Calculated properties

Formula; Case; Theory; Remark; Zn 2p3/2 chemical shift referenced to the substrate's own Zn 2p3/2 line [eV]; Initial-state contribution to the Zn 2p3/2 core-level shift relative to the substrate peak [eV]
(0001) face of wurtzite-structure ZnO after hydroxylation, carrying 5.6 OH bridges per nm²; "surface Zn atom (bonded to 3 O, and to C of the adsorbate; 1.0 Å below the adsorbate-free surface's top heavy atom) beside reacted ZnEt2 (split into C2H5Zn (on O) and C2H5 (on Zn)), at a coverage of 0.92/nm²"; r2SCAN ΔSCF on r2SCAN+rVV10 geometries; "its lab check passed, but had no case like this; the slab has an unscreened polarization field; the slab's own field lowers the top's lines by roughly 0.2 eV against the substrate's; other products may be lower"; -0.05; 0.21